Computed values

formula, symmetry, case, expt., functional, result
ZrPtSe₂Te₂, No. 6, -, -, PBE+D3(BJ), mean spacing of the layers 5.854 Å
LiCuO2, C2/m, -, -, PBE, volume 9.8 Å³/atom
(110) zinc-blende GaAs surface, -, thickness t = 4.0 Å, "ionisation energy = 5.48 eV (single crystal, (110) face, 1x1 surface)", HSE06, ionization energy 5.65 eV
Hf2Mo2SeTe7, Pm, -, -, rev-vdW-DF2, mean distance from Hf to its 6 nearest neighbours 2.818 Å
Ni2GeSi, Pmc21, "(010) surface, 5.6 Å film", -, PBEsol, surface energy 2.19 J/m2
KYF₄, -, "(11-20)-oriented slab, ≈8-Å-thick layer with the outermost K substituted by Rb, indices in the ordered crystal's lattice basis", -, PBE, electron affinity 1.14 eV
(010) Li₂CoTiO₄ surface, No. 12, thickness t = 7.4 Å, -, r2SCAN, net magnetic moment 0.38 μB/atom
Si₃C, No. 115, +1.2% biaxial strain in the (001) plane, -, GFN1-xTB (tight binding), density of states within about 0.4 eV of the Fermi level 0.192 states/eV per atom